Calculated properties

We ran rev-vdW-DF2//r2SCAN+rVV10 on the reaction O-H* + Ru(PhEt)(Et-chd) → O-Ru(Et-chd)(PhEt·H)* (Ru(PhEt)(Et-chd) = (1-ethyl-1,4-cyclohexadiene)(ethylbenzene)ruthenium) on hydroxylated m-ZrO2(-111), bridging OH coverage 4.5 nm⁻² (supercell area of 1.33 nm²) (remark: r2SCAN+rVV10 missed its lab check on barriers; a higher saddle may lie on the way; a lower path may exist) and found that its energy barrier with respect to the adsorbed state is 2.16 eV and its ΔE‡ relative to the separated reactants is 1.28 eV.